We ran r2SCAN ΔSCF on an O atom (of a hydroxyl; neighbours Zn at 2.19 Å (which has 4 O), In at 2.20 Å (5 O), In at 2.28 Å (6 O); H at 0.971 Å; 0.97 Å from the defect) at an O vacancy holding two H (charge +2; as one H on metal and a hydroxyl; the missing O was bonded to 1 In and 2 Ga; nearest metals Ga at 1.7 Å, In at 2.2 Å, Ga at 2.5 Å, Zn at 3.0 Å and Ga at 3.5 Å) in reduced-density amorphous InGaZnO4 (ρ = 5.53 g cm⁻³) (remark: a learned potential made the glass; without the cell's charged background, about 0.2 eV higher per unit of positive charge) and found that its O 1s binding energy relative to the average for oxygen in the defect-free film is 2.00 eV.